First-principles data

With GGA-PBEsol, we obtain for PbNb2O6 in R3 (+1.5% biaxial strain in the (0001) plane) an energy relative to the unstrained cell of 3.344 meV/atom and a mean in-plane stress, positive in tension of 2.987 GPa.